hydrogen-passivated silicon (110) surface outside the reaction site, reaction Cl* + H* → HCl(g) (recombinative desorption) at two bonded surface atoms (Ge-Cl and Ge-H), 1.25 nm² supercell by HSE06-D3(BJ)//r²SCAN+rVV10 with a CCSD(T) cluster correction (remark: r2SCAN+rVV10 missed its lab check on barriers) -> E_a 2.25 eV, reverse activation energy from the adsorbed products 0.31 eV, energetic span of the reaction path, desorption included (largest rise from any state to a later one) 2.25 eV
V_O defect in the interface region of a-HfO₂ on a-InGa₃Zn₂O₈, 5.0 Å from interface 2 in a-InGa₃Zn₂O₈, coordinated by 2 Ga and 1 In by DFT (r2SCAN) (remark: one site in one model; a nearby site is lower; a lower state of another sort isn't counted; includes a wider rearrangement of the stack; not converged with the cell's size; a lower structure may be missing; the same calculation in HSE06 missed its lab check) -> effective correlation energy U for defect charge q = +1 -1.93 eV